First-principles data

[HSE06, on the structure from r²SCAN] O16 Sn3 Ti4 Zr1 [Pc]: HSE06 electronic dielectric constant = 4.72
[r²SCAN] B1 S1 [C2/m], carriers: electrons, per-atom: 0.05: superconducting critical temperature T_c with 0.05 added electrons per atom in r2SCAN = 16.2 K, superconducting critical temperature T_c at an electron doping of 0.05 per atom (anisotropic theory, r2SCAN) = 16.1 K, r2SCAN electron-phonon coupling constant λ at a doping of 0.05 electrons per atom = 0.70, logarithmic moment ω_log of the r2SCAN Eliashberg spectral function at a doping level of 0.05 e⁻/atom = 42.0 meV